Simulation summary

At the PBEsol on r2SCAN geometries level, a recoiling W atom in WS2 (2H polytype, bonded to 6 S, 150-atom cell at 0 K, at r2SCAN+rVV10's lattice, kicked about 3° off [10-10], 65° from pointing at a bonded neighbour, on a line that passes 1.4 Å from the W atom 2.8 Å ahead, one trajectory after a recoil of 35.7 eV) (remark: not checked against measurements) shows a stored energy E_stored of the displacement damage after structural relaxation of 9.68 eV.